DFT results

compound	symmetry	case	theory	remark	formation enthalpy [eV per atom]	observed
Sr2TiHfO6	Fm-3m	-	SevenNet-l3i5 (machine-learned potential)	-	-3.2	-
MoZr2HfO8	No. 25	-	PBE	doubtful: it includes the strain energy of another functional's geometry	-3.1	-
CrMnGe2	No. 225	-	LDA	-	0.1	-
NbTiCN	No. 160	-	r2SCAN	doubtful: it includes the strain energy of another functional's geometry	-1.2	-
1T-NbSe2	P-3m1	-	TPSS	doubtful: it includes the strain energy of another functional's geometry	-0.8	-
Al4GeO8	C2/m	-	r2SCAN	-	-3.0	-
ordered TaW0.5Mo1.5C3	No. 8	-	PBE	-	-0.1	-
YGaAlN3	C2/m	-	PBE	doubtful: it includes the strain energy of another functional's geometry	-1.0	-
ordered VMoS2.5Se1.5	No. 156	-	SevenNet-l3i5 (machine-learned potential)	doubtful: it includes the strain energy of another functional's geometry	-0.8	-
BiPt2	No. 129	-	TPSS	doubtful: it includes the strain energy of another functional's geometry	-0.1	-
Hf2LaNaO6	No. 225	-	r2SCAN	-	-3.5	-
ordered In0.75Al0.25N	No. 166	-	MACE-MPA-0 (machine-learned potential)	-	0.0	-
ordered W0.5Mo0.5Se1.5Te0.5	No. 156	-	rev-vdW-DF2	-	-0.5	-
SnZrSr2O6	No. 25	-	PBE	doubtful: it includes the strain energy of another functional's geometry	-2.6	-
MoNbN2	No. 164	-	PBEsol	-	-0.9	-
Cu4PtFeMn2	No. 25	-	PBE	doubtful: it includes the strain energy of another functional's geometry	0.0	-
Zr3Ti3In2C2	P4mm	-	PBEsol	doubtful: it includes the strain energy of another functional's geometry	-0.6	-
B8N5P3	No. 156	-	PBE+D3(BJ)	-	-0.4	-
SnTiBa2O6	No. 123	-	MS2	doubtful: it includes the strain energy of another functional's geometry	-2.8	-
TiSi3O8	No. 12	-	LDA	doubtful: it includes the strain energy of another functional's geometry	-3.2	-
wurtzite GaSb	-	-	LDA	doubtful: it includes the strain energy of another functional's geometry	-0.1	GaSb (zincblende, F-43m): formation enthalpy = -44 kJ/mol, or -0.228 eV/atom (298 K)
ordered In0.875Ga0.125Te0.125Se0.875	No. 156	-	r2SCAN+rVV10	-	-0.6	-
Sc2GeSb2S7	No. 164	-	LDA	-	-1.0	-
InCuS2	-	2D form	PBE	-	-0.3	-